Formula	Symmetry	Theory	Lightness (L*)	Color coordinate a*	CIELAB b*	CIELAB chroma
orthorhombic ZnPd3B	No. 65	r2SCAN meta-GGA	79	-2	4	4
hexagonal Pt3Hf3Mg2	No. 193	r2SCAN meta-GGA	81	-2	8	8